formula & space group & case & functional & remark & algebraically smallest eigenvalue of P$_{ij}$, the elastic dipole tensor, in the +3 charge state with E$_F$ at the valence-band edge (positive if the crystal expands) [eV] & second-largest principal value of the elastic dipole tensor P$_{ij}$ at q = +3 with the Fermi level at the valence band edge (positive sign for expansion) [eV] & P$_1$ in the +3 charge state for E$_F$ = E$_v$ (elastic dipole principal values ordered P$_1$ ≥ P$_2$ ≥ P$_3$, positive for dilatation of the crystal) [eV] \\
\hline
o-HfO$_2$ & Pca2$_1$, #29 & aluminum-nitrogen pair (AlHf–NO), lowest-energy configuration for each charge state & DD-r2SCAN & the supercell may bias an open shell's anisotropy; not checked against measurements & -1.2 & 1.9 & 7.3 \\